Relaxed structures from a DFT study of an Al vacancy near the interface of Al2O3 on Al0.25Ga0.75N(0001)

They can include metastable forms and reference structures, such as a clean host or a free molecule. Learned potentials proposed many of the starting structures, and made any amorphous part.

A periodic cell (Al70Ga56H4N75O79, charge +3), relaxed in r2SCAN:
284
Lattice="11.4785 0 0 -0.4415 11.47 0 -0.3357 -0.4538 23.5157" pbc="T T T"
N 3.508 0.905 0.004
N 5.598 3.181 0.038
N 8.74 2.404 0.147
N 2.543 4.008 0.108
N 10.956 4.793 0.103
N 7.859 5.497 0.069
N 0.808 10.094 0.071
N 0.366 1.672 0.206
N 4.732 6.278 0.189
N 6.958 8.588 0.188
N 6.57 0.176 0.296
N 1.73 7.081 0.279
N 10.067 7.844 0.344
N 3.965 9.332 0.321
N 9.144 10.925 0.349
Al 5.198 1.468 0.7
Ga 2.188 2.195 0.698
Ga 10.489 3.007 0.728
Ga 7.365 3.721 0.665
Ga 4.336 4.451 0.741
Ga 2.542 10.674 0.695
Ga 1.222 5.243 0.78
Ga 9.586 5.995 0.793
Ga 6.558 6.756 0.755
Al 3.488 7.523 0.781
Al 5.739 9.857 0.794
Ga 10.979 11.337 0.83
Al 8.316 0.732 0.871
Ga 0.37 8.366 0.86
Ga 8.7 9.095 0.893
N 5.204 1.395 2.643
N 2.156 2.177 2.671
N 10.533 2.963 2.699
N 7.415 3.73 2.682
N 4.322 4.488 2.72
N 1.245 5.309 2.748
N 6.532 6.801 2.731
N 3.404 7.548 2.722
N 5.703 9.902 2.731
N 2.573 10.698 2.717
N 8.272 0.68 2.762
N 9.626 6.019 2.763
N 0.422 8.337 2.835
N 8.746 9.096 2.824
Ga 3.893 9.377 2.844
N -0.474 11.346 2.813
Al 6.525 0.212 3.302
Al 3.472 0.977 3.341
Ga 0.389 1.705 3.347
Ga 8.753 2.485 3.331
Ga 5.656 3.193 3.296
Ga 2.551 3.971 3.321
Ga 7.847 5.498 3.336
Ga 4.774 6.265 3.309
Al 1.677 7.036 3.348
Ga 10.956 4.741 3.354
Ga 10.085 7.806 3.358
Ga 6.982 8.565 3.364
Ga 0.897 10.123 3.443
Ga 9.195 10.894 3.39
N 6.544 0.204 5.215
N 3.447 1.054 5.172
N 0.323 1.72 5.321
N 8.797 2.489 5.304
N 5.682 3.223 5.267
N 2.532 4.005 5.288
N 10.909 4.7 5.329
N 7.808 5.558 5.301
N 4.8 6.32 5.284
N 1.635 7.02 5.26
N 10.045 7.835 5.325
N 7.01 8.559 5.336
N 9.215 10.835 5.36
N 0.977 10.125 5.549
Ga 8.336 0.723 5.919
Ga 5.131 1.431 5.86
Ga 2.132 2.168 5.9
Ga 7.426 3.741 5.907
Ga 4.324 4.44 5.867
Ga 1.179 5.193 5.949
Ga 9.591 6.008 5.918
Al 6.535 6.8 5.91
Al 8.783 9.084 5.936
Ga -0.087 -0.025 6.029
Al 10.508 2.958 5.95
Ga 3.334 7.239 6.002
Ga 0.308 8.223 5.995
Ga 5.964 9.984 5.984
N 2.228 10.107 6.175
N 2.316 10.266 7.457
N 5.136 1.432 7.829
N 4.252 4.482 7.813
N 6.514 6.8 7.789
N 3.408 7.569 7.847
N 8.719 9.095 7.826
N 5.539 9.872 7.805
N 8.247 0.702 7.874
N 2.019 2.24 7.909
N 10.479 2.901 7.862
N 7.428 3.692 7.864
N 1.218 5.227 7.92
N 9.588 5.998 7.858
N 0.283 8.268 7.907
N 11.356 -0.032 7.958
Ga 5.633 3.25 8.44
Ga 4.772 6.256 8.44
Al 3.839 9.316 8.384
Ga 6.474 0.215 8.52
Al 8.731 2.446 8.479
Al 2.542 3.998 8.483
Ga 10.872 4.712 8.528
Ga 7.823 5.508 8.483
Ga 9.989 7.759 8.544
Ga 6.947 8.584 8.464
Ga 9.13 10.885 8.536
Ga 3.423 1.185 8.579
Al 0.295 1.702 8.581
Ga 1.622 7.029 8.555
Ga 0.627 10.059 8.565
N 4.741 6.277 10.336
N 3.802 9.429 10.263
N 6.427 0.202 10.447
N 8.753 2.455 10.356
N 5.58 3.266 10.367
N 2.632 3.976 10.384
N 7.785 5.536 10.421
N 6.893 8.702 10.368
N 3.341 0.89 10.456
N 0.278 1.683 10.512
N 10.851 4.697 10.487
N 1.666 7.03 10.489
N 10.022 7.758 10.469
N 0.813 10.044 10.479
N 9.177 10.88 10.465
Ga 7.387 3.712 10.934
Ga 1.21 5.194 10.915
Al 4.361 4.556 11.007
Ga 6.478 6.858 10.987
Ga 3.468 7.603 10.972
Ga 8.708 9.107 11.039
Al 5.547 9.912 10.979
Ga 8.247 0.681 11.096
Ga 5.12 1.515 11.06
Ga 2.041 2.243 11.108
Al 10.429 2.932 11.076
Al 2.516 10.592 11.09
Ga -0.099 -0.179 11.216
Ga 9.512 6.004 11.209
Ga 0.301 8.249 11.177
H 8.213 0.647 12.624
O 7.319 3.358 12.75
O 1.17 4.994 12.728
O 6.589 7.373 12.727
O 5.267 9.929 12.702
O 4.708 2.024 12.839
O 4.739 4.771 12.75
O 3.867 7.499 12.757
O 9.054 8.951 12.838
O 10.385 2.983 12.885
O 2.557 10.776 12.863
O 1.854 2.429 12.997
O 8.985 6.099 13.019
O 0.225 7.863 13.045
O -0.26 10.709 12.984
Al 5.682 3.384 13.648
Al 8.144 7.64 13.587
Al 0.482 3.591 13.7
Al 5.31 8.329 13.708
Al 8.735 2.856 13.782
Al 3.994 6.056 13.797
Al 0.844 6.375 13.806
Al 4.117 10.78 13.852
Al 3.298 2.167 14.004
Al 10.56 9.168 13.988
Al 1.127 11.134 14.184
O 8.702 1.27 14.615
O -0.357 5.321 14.587
O 2.42 6.176 14.651
O 5.568 0.413 14.815
O 4.155 3.526 14.841
Al 9.342 5.701 14.815
O 6.962 8.58 14.761
O 3.134 0.634 14.948
O 5.102 6.802 14.908
O 4.228 9.331 14.861
O 9.623 7.6 14.983
O 0.456 0.791 15.07
O 6.715 2.915 15.079
O 9.037 3.954 15.075
O 0.742 9.624 15.11
O 9.476 10.193 15.13
Al 10.177 0.446 15.272
Al 7.066 1.083 15.449
O 0.885 3.349 15.414
O 7.528 5.862 15.509
Al 8.001 9.557 15.865
Al 6.514 7.242 16.016
Al 7.506 4.147 16.191
Al -0.1 4.745 16.344
Al 4.548 0.756 16.365
Al 2.372 6.364 16.425
O 7.278 11.026 16.433
Al 0.563 1.931 16.568
Al 4.352 3.866 16.588
Al 4.04 9.043 16.555
O 2.532 8.11 16.737
O 10.319 1.295 16.787
O 9.758 5.698 16.817
O 0.744 6.17 16.846
Al 1 9.109 16.775
Al 9.662 7.48 16.918
O 6.165 1.361 17.047
O 7.997 8.167 16.98
O 3.813 2.262 17.112
O 5.933 4.437 17.216
O 5.318 7.957 17.224
O 3.274 5.12 17.296
O 10.816 8.789 17.303
O 3.971 10.669 17.306
O -0.192 3.422 17.562
O 8.493 3.713 17.678
Al 7.168 0.311 17.956
O 1.532 1.332 18.006
Al 9.614 2.393 17.965
O 1.584 9.808 18.365
Al 9.089 5.256 18.563
O 8.495 1.119 18.674
Al 3.259 2.229 18.794
O 9.743 7.121 18.869
Al 5.079 7.591 18.943
Al 5.899 4.553 19.037
Al 10.289 9.217 18.975
Al 1.531 -0.086 19.103
O 5.91 10.719 19.107
O 2.117 3.595 19.224
Al 2.93 5.229 19.24
O 8.695 10.024 19.226
Al 4.1 10.574 19.218
O -0.62 10.928 19.186
Al 0.289 3.362 19.343
O 4.658 5.929 19.325
O 3.756 8.737 19.292
O 1.691 6.571 19.351
O 3.413 0.527 19.487
O 10.568 2.066 19.489
O 4.798 3.193 19.511
O 10.647 4.844 19.523
Al 1.959 8.371 19.532
Al 9.86 0.396 19.571
O 7.531 5.14 19.57
Al -0.169 6.582 19.701
Al 7.118 9.616 19.734
O 6.502 8.02 19.82
O 0.132 8.443 19.967
O 1.595 -0.348 21.027
O 6.715 1.972 21.223
O 0.552 3.515 21.225
O 3.042 5.054 21.174
O 4.001 10.534 21.222
O 9.313 0.528 21.305
O 3.423 2.213 21.431
Al 5.234 2.848 21.377
O 5.806 4.668 21.42
O 2.058 8.579 21.376
Al 3.197 0.388 21.521
O 8.932 3.766 21.468
Al 7.599 5.046 21.488
O 10.844 6.295 21.473
O 7.249 9.679 21.513
O 8.039 6.839 21.613
O 4.837 7.568 21.636
O 10.036 9.195 21.646
Al 0.474 9.515 21.613
Al 2.247 3.559 21.729
Al 10.595 4.465 21.68
Al 6.647 7.989 21.738
Al 8.34 2.034 21.752
Al 4.484 5.809 21.816
Al 3.682 8.926 21.906
Al 9.648 7.457 22.02
Al 8.766 10.397 22.031
H 0.01 1.17 22.699
H 6.274 -0.276 22.785
H 1.329 6.654 22.773

A periodic cell (Al70Ga56H4N75O79, charge +3), relaxed in r2SCAN:
284
Lattice="11.4785 0 0 -0.4415 11.47 0 -0.3357 -0.4538 23.5157" pbc="T T T"
N 3.479 0.908 0.005
N 5.563 3.191 0.046
N 8.7 2.409 0.149
N 2.519 4.016 0.108
N 10.929 4.811 0.102
N 7.821 5.507 0.076
N 0.787 10.106 0.098
N 0.334 1.707 0.173
N 4.691 6.305 0.222
N 6.895 8.608 0.21
N 6.512 0.161 0.331
N 1.727 7.089 0.292
N 10.015 7.854 0.337
N 3.93 9.338 0.259
N 9.086 10.935 0.334
Al 5.164 1.476 0.712
Ga 2.167 2.2 0.685
Ga 10.446 3.029 0.719
Ga 7.326 3.731 0.67
Ga 2.582 10.652 0.7
Ga 10.914 11.379 0.737
Ga 4.308 4.471 0.755
Ga 1.203 5.25 0.778
Ga 9.547 6.001 0.788
Ga 6.521 6.771 0.776
Ga 0.33 8.333 0.793
Al 8.251 0.737 0.868
Al 3.478 7.591 0.854
Ga 8.637 9.105 0.89
Al 5.634 9.843 0.878
N 5.16 1.406 2.654
N 2.122 2.191 2.662
N 10.491 2.984 2.691
N 7.382 3.737 2.686
N 4.297 4.503 2.729
N 1.22 5.318 2.747
N 6.504 6.811 2.746
N 2.542 10.706 2.723
N 8.211 0.69 2.762
N 9.593 6.026 2.759
N 3.378 7.596 2.773
N 0.371 8.318 2.813
N 8.691 9.105 2.826
N 5.591 9.895 2.803
N 10.912 11.401 2.752
Ga 0.795 10.141 3.01
Al 6.465 0.201 3.332
Al 3.429 0.991 3.345
Ga 0.357 1.742 3.308
Ga 8.712 2.49 3.332
Ga 5.624 3.2 3.307
Ga 2.534 3.984 3.322
Ga 10.932 4.759 3.347
Ga 7.81 5.507 3.337
Ga 4.741 6.287 3.335
Ga 10.024 7.812 3.343
Al 1.672 7.039 3.353
Ga 6.912 8.585 3.405
Ga 3.794 9.403 3.386
Ga 9.119 10.904 3.358
N 6.496 0.176 5.244
N 3.43 1.051 5.175
N 0.309 1.762 5.288
N 8.782 2.479 5.307
N 5.667 3.227 5.275
N 2.534 3.996 5.286
N 10.914 4.727 5.325
N 7.799 5.556 5.303
N 4.794 6.319 5.305
N 1.665 7.013 5.265
N 10.015 7.848 5.314
N 9.158 10.84 5.331
N 6.958 8.579 5.369
N 3.703 9.432 5.489
Ga 8.225 0.716 5.923
Ga 5.122 1.433 5.861
Ga 2.141 2.17 5.904
Al 10.483 3.005 5.94
Ga 7.409 3.74 5.908
Ga 4.323 4.48 5.871
Ga 1.214 5.191 5.95
Ga 9.563 5.994 5.919
Al 6.526 6.808 5.914
Al 8.714 9.089 5.937
Ga 11.14 0.179 6.036
Ga 3.418 7.46 5.967
Ga 0.266 7.995 6.021
Ga 5.652 9.905 5.973
N 2.589 10.01 6.148
N 2.644 10.168 7.421
N 5.19 1.415 7.837
N 10.517 2.89 7.849
N 4.286 4.46 7.821
N 6.556 6.791 7.8
N 8.782 9.084 7.822
N -0.024 -0.057 7.883
N 8.306 0.694 7.878
N 2.064 2.23 7.907
N 7.465 3.687 7.865
N 1.25 5.219 7.92
N 9.63 6.001 7.857
N 3.463 7.535 7.884
N 0.352 8.272 7.874
N 5.653 9.861 7.89
Ga 5.671 3.237 8.441
Ga 4.809 6.233 8.44
Ga 6.532 0.183 8.537
Al 8.768 2.439 8.475
Al 2.581 3.993 8.485
Ga 10.911 4.709 8.528
Ga 7.856 5.506 8.488
Ga 10.038 7.764 8.546
Ga 7.009 8.582 8.471
Al 3.998 9.244 8.472
Ga 0.787 10.051 8.471
Ga 9.182 10.857 8.525
Ga 3.485 1.19 8.588
Al 0.353 1.704 8.569
Ga 1.709 7.013 8.552
N 4.791 6.261 10.345
N 3.875 9.404 10.324
N 8.797 2.449 10.351
N 5.622 3.256 10.369
N 2.67 3.968 10.386
N 7.834 5.524 10.425
N 6.961 8.684 10.388
N 0.889 10.042 10.411
N 9.243 10.867 10.44
N 6.487 0.197 10.478
N 3.391 0.884 10.458
N 0.321 1.671 10.49
N 10.891 4.685 10.483
N 1.711 7.02 10.488
N 10.083 7.751 10.464
Ga 7.426 3.703 10.934
Ga 1.248 5.187 10.916
Al 4.403 4.545 11.009
Ga 6.524 6.845 10.995
Ga 3.517 7.579 10.991
Ga 8.764 9.097 11.035
Al 5.621 9.899 11.009
Ga 8.311 0.674 11.093
Ga 5.172 1.507 11.07
Ga 2.085 2.234 11.106
Al 10.468 2.921 11.07
Al 2.578 10.582 11.09
Ga -0.033 -0.196 11.179
Ga 9.556 5.997 11.21
Ga 0.359 8.248 11.162
H 8.358 0.623 12.619
O 7.341 3.331 12.748
O 1.193 4.987 12.728
O 6.612 7.347 12.74
O 5.325 9.913 12.729
O 4.725 2.024 12.84
O 4.769 4.763 12.754
O 3.892 7.48 12.777
O 9.085 8.942 12.835
O 10.411 2.974 12.879
O -0.207 10.689 12.946
O 2.597 10.773 12.864
O 1.87 2.421 12.991
O 9.013 6.094 13.015
O 0.256 7.859 13.035
Al 5.698 3.38 13.647
Al 8.169 7.635 13.589
Al 0.502 3.586 13.7
Al 5.335 8.305 13.72
Al 8.762 2.846 13.774
Al 4.014 6.034 13.812
Al 0.861 6.368 13.804
Al 4.153 10.754 13.848
Al 3.313 2.164 14.003
Al 10.587 9.166 13.978
Al 1.145 11.14 14.181
O 8.698 1.268 14.617
O -0.344 5.312 14.581
O 2.433 6.168 14.654
O 5.562 0.413 14.815
O 4.155 3.532 14.838
Al 9.355 5.691 14.814
O 6.978 8.57 14.762
O 5.118 6.786 14.924
O 4.245 9.316 14.867
O 3.121 0.646 14.959
O 9.637 7.593 14.981
O 0.447 0.789 15.05
O 6.709 2.914 15.085
O 9.042 3.946 15.069
O 0.746 9.627 15.104
O 9.484 10.191 15.114
Al 10.173 0.444 15.271
Al 7.061 1.085 15.449
O 0.895 3.346 15.416
O 7.542 5.86 15.513
Al 8.011 9.555 15.859
Al 6.526 7.239 16.026
Al 7.505 4.146 16.188
Al -0.093 4.747 16.344
Al 4.535 0.756 16.364
Al 2.374 6.366 16.424
O 7.281 11.022 16.428
Al 0.563 1.93 16.559
Al 4.346 3.868 16.586
Al 4.043 9.042 16.561
O 2.532 8.113 16.736
O 10.32 1.298 16.781
O 9.764 5.689 16.813
O 0.741 6.186 16.83
Al 0.998 9.107 16.77
Al 9.667 7.472 16.913
O 6.158 1.353 17.044
O 8.006 8.168 16.98
O 3.809 2.265 17.113
O 5.928 4.439 17.212
O 5.322 7.961 17.229
O 3.257 5.113 17.295
O 10.81 8.79 17.297
O 3.958 10.67 17.306
O -0.195 3.426 17.562
O 8.487 3.715 17.677
Al 7.162 0.305 17.951
O 1.525 1.334 17.996
Al 9.611 2.395 17.957
O 1.567 9.81 18.363
Al 9.074 5.255 18.563
O 8.49 1.119 18.662
Al 3.245 2.235 18.791
O 9.727 7.114 18.861
Al 5.062 7.589 18.946
Al 5.879 4.558 19.031
Al 10.275 9.229 18.961
Al 1.518 -0.08 19.097
O 5.898 10.717 19.1
O 2.1 3.597 19.232
Al 2.916 5.232 19.244
O 8.681 10.024 19.243
Al 4.085 10.577 19.22
O -0.636 10.938 19.174
Al 0.274 3.368 19.346
O 4.639 5.928 19.306
O 3.738 8.737 19.288
O 1.666 6.573 19.35
O 3.393 0.533 19.483
O 10.557 2.071 19.488
O 4.778 3.202 19.512
O 10.629 4.845 19.532
Al 1.937 8.374 19.526
Al 9.846 0.404 19.573
O 7.511 5.139 19.573
Al -0.191 6.588 19.705
Al 7.098 9.609 19.73
O 6.484 8.016 19.82
O 0.102 8.45 19.963
O 1.57 -0.34 21.027
O 6.685 1.985 21.221
O 0.528 3.524 21.231
O 3.02 5.063 21.179
O 3.978 10.538 21.205
O 9.286 0.54 21.302
O 3.398 2.217 21.432
Al 5.205 2.861 21.382
O 5.771 4.681 21.435
O 2.028 8.587 21.362
Al 3.178 0.391 21.52
O 8.903 3.775 21.475
Al 7.563 5.054 21.494
O 10.808 6.31 21.474
O 7.209 9.682 21.51
O 7.996 6.85 21.623
O 4.809 7.561 21.619
Al 0.454 9.523 21.607
Al 2.226 3.566 21.729
Al 10.568 4.476 21.674
O 10.013 9.21 21.658
Al 8.307 2.044 21.754
Al 6.601 7.999 21.755
Al 4.449 5.817 21.855
Al 3.659 8.925 21.888
Al 9.605 7.47 22.01
Al 8.721 10.404 22.015
H -0.013 1.241 22.665
H 6.204 -0.337 22.82
H 1.383 6.658 22.784

A periodic cell (Al70Ga56H4N75O79, charge +4, net moment 1 μB), relaxed in r2SCAN:
284
Lattice="11.4785 0 0 -0.4415 11.47 0 -0.3357 -0.4538 23.5157" pbc="T T T"
N 3.508 0.906 0.011
N 5.601 3.182 0.045
N 8.739 2.404 0.145
N 2.543 4.01 0.103
N 10.954 4.792 0.098
N 7.859 5.497 0.07
N 0.808 10.093 0.074
N 0.365 1.672 0.202
N 4.734 6.276 0.183
N 6.96 8.585 0.187
N 6.572 0.176 0.292
N 1.729 7.079 0.272
N 10.066 7.842 0.343
N 3.964 9.331 0.329
N 9.144 10.923 0.347
Al 5.206 1.47 0.679
Ga 2.184 2.2 0.673
Ga 10.487 3.009 0.718
Ga 7.368 3.721 0.654
Ga 4.337 4.453 0.726
Ga 6.558 6.755 0.747
Ga 2.541 10.669 0.676
Ga 1.218 5.242 0.766
Ga 9.585 5.994 0.785
Al 3.487 7.516 0.769
Ga 0.368 8.361 0.849
Al 5.745 9.856 0.785
Ga 10.975 11.336 0.82
Al 8.318 0.732 0.863
Ga 8.701 9.094 0.886
N 5.208 1.397 2.638
N 2.153 2.181 2.667
N 10.533 2.96 2.696
N 7.418 3.729 2.68
N 4.321 4.487 2.716
N 1.243 5.307 2.742
N 6.531 6.798 2.728
N 3.402 7.542 2.715
N 5.707 9.901 2.726
N 2.576 10.693 2.733
N 8.272 0.679 2.759
N 9.626 6.016 2.76
N 0.421 8.332 2.831
N 8.747 9.094 2.821
Ga 3.9 9.366 2.814
N -0.475 11.346 2.809
Al 3.474 0.977 3.236
Al 6.529 0.205 3.291
Ga 0.381 1.703 3.335
Ga 8.753 2.482 3.323
Ga 5.662 3.201 3.272
Ga 2.55 3.98 3.299
Ga 10.953 4.739 3.346
Ga 7.848 5.498 3.328
Ga 4.775 6.265 3.299
Al 1.677 7.033 3.339
Ga 10.082 7.801 3.349
Ga 6.984 8.562 3.355
Ga 0.884 10.113 3.423
Ga 9.193 10.889 3.38
N 3.473 1.182 5.134
N 6.536 0.193 5.211
N 0.314 1.711 5.32
N 8.79 2.481 5.3
N 5.67 3.216 5.255
N 2.538 3.988 5.278
N 10.909 4.693 5.324
N 7.804 5.551 5.297
N 4.799 6.31 5.279
N 1.637 7.012 5.255
N 10.043 7.828 5.319
N 7.01 8.553 5.33
N 9.21 10.829 5.355
N 0.98 10.134 5.536
Ga 8.342 0.716 5.921
Ga 5.213 1.447 5.893
Ga 2.061 2.22 5.944
Ga 7.43 3.741 5.906
Ga 4.328 4.449 5.871
Ga 1.172 5.194 5.948
Ga 9.587 6.002 5.916
Al 6.535 6.795 5.908
Al 8.782 9.076 5.934
Ga 11.371 -0.033 6.036
Al 10.495 2.957 5.951
Ga 3.336 7.226 6.005
Ga 0.3 8.202 5.994
Ga 5.972 9.969 5.988
N 2.21 10.103 6.164
N 2.309 10.257 7.436
N 5.136 1.431 7.831
N 4.251 4.481 7.812
N 6.514 6.798 7.786
N 3.408 7.572 7.844
N 8.72 9.092 7.822
N 5.541 9.874 7.806
N 8.245 0.7 7.873
N 2.018 2.241 7.915
N 10.478 2.898 7.861
N 7.426 3.69 7.859
N 1.219 5.227 7.913
N 9.589 5.995 7.854
N 0.286 8.268 7.899
N 11.356 -0.033 7.959
Ga 4.775 6.259 8.447
Al 3.849 9.312 8.393
Ga 6.48 0.208 8.535
Al 8.73 2.444 8.484
Ga 5.639 3.261 8.454
Al 2.543 4.011 8.496
Ga 10.87 4.711 8.533
Ga 7.825 5.508 8.487
Ga 9.988 7.756 8.547
Ga 6.952 8.579 8.47
Ga 9.127 10.879 8.543
Ga 3.433 1.215 8.614
Al 0.286 1.698 8.597
Ga 1.623 7.03 8.559
Ga 0.62 10.053 8.574
N 4.741 6.276 10.338
N 3.803 9.43 10.264
N 8.754 2.454 10.357
N 5.58 3.265 10.37
N 2.632 3.976 10.388
N 7.786 5.535 10.421
N 6.893 8.702 10.37
N 6.427 0.203 10.454
N 3.342 0.896 10.468
N 0.278 1.683 10.517
N 10.852 4.696 10.487
N 1.667 7.031 10.487
N 10.024 7.757 10.468
N 0.813 10.044 10.479
N 9.177 10.879 10.467
Ga 7.389 3.713 10.942
Ga 1.208 5.197 10.923
Al 4.362 4.557 11.016
Ga 6.478 6.856 10.995
Ga 3.468 7.602 10.979
Ga 8.708 9.105 11.046
Al 5.549 9.911 10.988
Ga 8.25 0.681 11.105
Ga 5.127 1.517 11.08
Ga 2.037 2.247 11.127
Al 10.427 2.933 11.085
Al 2.517 10.591 11.097
Ga -0.1 -0.18 11.227
Ga 9.513 6.005 11.216
Ga 0.301 8.248 11.185
H 8.218 0.638 12.632
O 1.173 4.998 12.731
O 6.591 7.376 12.729
O 5.265 9.931 12.706
O 4.704 2.03 12.845
O 7.318 3.353 12.752
O 4.744 4.775 12.753
O 3.867 7.498 12.76
O 9.057 8.948 12.84
O 10.382 2.987 12.888
O 2.557 10.776 12.865
O 1.851 2.434 13.005
O 8.985 6.098 13.02
O 0.227 7.861 13.046
O -0.259 10.707 12.986
Al 8.145 7.64 13.595
Al 5.682 3.387 13.657
Al 0.476 3.6 13.711
Al 5.311 8.331 13.715
Al 8.733 2.856 13.791
Al 3.996 6.056 13.804
Al 0.847 6.377 13.814
Al 4.114 10.782 13.858
Al 3.294 2.172 14.016
Al 10.561 9.166 13.997
Al 1.126 11.134 14.191
O 8.702 1.268 14.617
O -0.354 5.316 14.588
O 2.422 6.177 14.657
O 5.569 0.416 14.816
O 4.155 3.534 14.843
Al 9.344 5.7 14.819
O 6.963 8.582 14.764
O 3.135 0.632 14.948
O 5.105 6.805 14.912
O 4.227 9.332 14.864
O 9.628 7.598 14.984
O 0.456 0.789 15.075
O 6.718 2.917 15.082
O 9.04 3.954 15.08
O 0.741 9.62 15.111
O 9.475 10.192 15.133
Al 10.175 0.445 15.279
O 0.888 3.349 15.42
Al 7.067 1.083 15.453
O 7.532 5.865 15.507
Al 8 9.559 15.87
Al 6.517 7.243 16.02
Al 7.508 4.15 16.194
Al 4.55 0.756 16.367
Al -0.099 4.746 16.35
Al 2.373 6.365 16.431
O 7.278 11.029 16.438
Al 0.561 1.932 16.572
Al 4.352 3.869 16.591
Al 4.041 9.043 16.557
O 2.534 8.111 16.743
O 10.318 1.296 16.792
O 9.759 5.698 16.819
O 0.743 6.175 16.845
Al 1.001 9.108 16.777
Al 9.664 7.48 16.92
O 6.164 1.363 17.049
O 7.998 8.166 16.983
O 3.811 2.263 17.107
O 5.933 4.444 17.215
O 5.318 7.958 17.227
O 3.272 5.12 17.305
O 10.817 8.789 17.305
O 3.971 10.67 17.309
O -0.192 3.424 17.568
O 8.492 3.716 17.682
Al 7.166 0.315 17.959
O 1.536 1.337 18.012
Al 9.611 2.394 17.969
O 1.586 9.809 18.368
Al 9.089 5.257 18.564
O 8.493 1.121 18.681
Al 3.248 2.226 18.784
O 9.745 7.119 18.873
Al 5.079 7.592 18.945
Al 5.899 4.555 19.032
Al 10.289 9.218 18.974
Al 1.529 -0.087 19.104
O 5.91 10.72 19.109
O 2.117 3.593 19.237
Al 2.929 5.23 19.24
O 8.697 10.024 19.235
Al 4.101 10.575 19.215
O -0.619 10.928 19.188
Al 0.288 3.358 19.345
O 4.658 5.931 19.336
O 3.758 8.738 19.305
O 1.69 6.572 19.352
O 3.414 0.528 19.492
O 10.566 2.065 19.492
O 4.798 3.194 19.506
O 10.645 4.841 19.534
Al 1.959 8.371 19.532
Al 9.861 0.395 19.571
O 7.529 5.143 19.57
Al -0.167 6.582 19.702
Al 7.117 9.617 19.733
O 6.502 8.02 19.822
O 0.133 8.445 19.969
O 1.595 -0.347 21.032
O 6.71 1.963 21.228
O 0.549 3.507 21.23
O 3.038 5.057 21.175
O 4.004 10.538 21.23
O 9.316 0.529 21.308
O 3.428 2.212 21.439
Al 5.234 2.847 21.356
O 5.807 4.663 21.422
O 2.056 8.578 21.382
Al 3.2 0.389 21.509
O 8.927 3.764 21.468
Al 7.598 5.045 21.48
O 10.849 6.297 21.476
O 7.246 9.679 21.515
O 8.04 6.837 21.615
O 4.839 7.569 21.642
Al 0.472 9.514 21.605
Al 8.339 2.032 21.744
Al 2.247 3.559 21.715
Al 10.592 4.465 21.664
Al 6.649 7.988 21.733
O 10.038 9.194 21.652
Al 4.487 5.809 21.802
Al 3.684 8.925 21.896
Al 9.648 7.456 22.015
Al 8.765 10.396 22.025
H 0.005 1.171 22.695
H 6.279 -0.278 22.779
H 1.325 6.652 22.767
